Simulation summary

PBEsol+SOC run on IrNi4 (I4/m) finished: net moment = 0.24 μB per atom
r2SCAN run on monoclinic CsRbHfF4Br2 (Cm), (1+1) SL finished: volume = 26.7 Å³ per atom